Computed values

According to r2SCAN+rVV10, PdGeS<sub>4</sub> (P2/m) has a conduction-band effective mass of 0.36 m_e.
At the GGA-PBEsol level, CdSr<sub>2</sub>BaTe<sub>4</sub> (P2/m) shows a conduction-band effective mass of 0.12 m_e.
According to r2SCAN+D3(BJ)-ATM, Al<sub>3</sub>In<sub>2</sub>PAs<sub>4</sub> (I-4m2) has a conduction-band effective mass of 0.12 m_e.
According to HISS, B4AsP3 (Cm) has a conduction-band effective mass of 0.32 m_e.
At the r2SCAN+rVV10 level, GeIBr<sub>2</sub> (C2/m) shows a conduction-band effective mass of 1.08 m_e.
According to HSE, ordered In0.6Ga0.2Al0.2Sb (R3m, No. 160) has a conduction-band effective mass of 0.03 m_e.
According to r²SCAN, Mg<sub>3</sub>CdTe<sub>4</sub> (Pmm2) has a conduction-band effective mass of 0.18 m_e.
According to r2SCAN+D4, Al<sub>2</sub>Na<sub>2</sub>OSe<sub>3</sub> (C2) has a conduction-band effective mass of 0.27 m_e.
At the GGA-PBEsol level, TiCu<sub>2</sub>Ag<sub>2</sub>Se<sub>4</sub> (I-42m) shows a conduction-band effective mass of 0.61 m_e.
At the r²SCAN level, magnesium metaniobate (P2<sub>1</sub>/c) (remark: doubtful) shows a conduction-band effective mass of 1.65 m_e.
According to LDA, KH<sub>2</sub>I (Pmmn) has a conduction-band effective mass of 0.46 m_e.
According to TM, gallium orthotantalate (F-43m) has a conduction-band effective mass of 0.76 m_e.
At the GGA-PBEsol level, MgAu<sub>2</sub>SiS<sub>4</sub> (Pmn2<sub>1</sub>) shows a conduction-band effective mass of 0.53 m_e.
According to r2SCAN+rVV10, Zn<sub>3</sub>CdSeTe<sub>3</sub> (Pmm2) has a conduction-band effective mass of 0.11 m_e.
According to r²SCAN, MgLiRbTe<sub>2</sub> (I-4m2) has a conduction-band effective mass of 0.23 m_e.
At the SOGGA level, SnSbAsO6 (P312) shows a conduction-band effective mass of 0.31 m_e.
At the LDA+U level, Cd<sub>3</sub>ZnS<sub>2</sub>Te<sub>2</sub> (Fmm2) shows a conduction-band effective mass of 0.08 m_e.
At the r²SCAN level, In<sub>2</sub>Al<sub>2</sub>P<sub>2</sub>AsSb (P1) shows a conduction-band effective mass of 0.14 m_e.
At the r2SCAN+D3(BJ)-ATM level, Lu2VAsO8 (I-4m2) shows a conduction-band effective mass of 2.15 m_e.
According to LDA, Pb<sub>4</sub>Br<sub>4</sub>I<sub>3</sub>Cl (Cm) has a conduction-band effective mass of 0.41 m_e.
At the GGA-PBEsol level, MgGa2Se2Te2 (P1) shows a conduction-band effective mass of 0.16 m_e.
At the vdW-DF level, Ca<sub>2</sub>Cs<sub>2</sub>AsP (P4mm) shows a conduction-band effective mass of 0.23 m_e.
At the PBEsol+D3(BJ) level, TlNaS (P3m1) shows a conduction-band effective mass of 0.38 m_e.
At the r²SCAN level, BeMg<sub>3</sub>N<sub>2</sub>O (P4/mmm) shows a conduction-band effective mass of 0.28 m_e.
At the LDA level, CsLi2Bi (Pmmn) shows a conduction-band effective mass of 0.12 m_e.
According to GGA-PBEsol, aluminum orthoniobate (Cmmm) has a conduction-band effective mass of 0.84 m_e.
At the optB86b-vdW level, Au<sub>4</sub>Ag<sub>4</sub>Se<sub>3</sub>S (Cm) shows a conduction-band effective mass of 0.17 m_e.
At the GGA-PBEsol level, AgCsBr<sub>2</sub> (R-3m) shows a conduction-band effective mass of 0.28 m_e.
According to r2SCAN+rVV10+SOC, Mo<sub>2</sub>WSTe<sub>3</sub>Se<sub>2</sub> (Cm) has a conduction-band effective mass of 0.59 m_e.
At the vdW-DF2 level, AuRb<sub>3</sub>Br<sub>2</sub> (Immm) shows a conduction-band effective mass of 0.67 m_e.
According to r²SCAN, PbBa<sub>4</sub>TeSe<sub>4</sub> (I4/m) (remark: doubtful) has a conduction-band effective mass of 0.21 m_e.
According to r²SCAN, Sr3SSe2 (P-3m1) has a conduction-band effective mass of 0.40 m_e.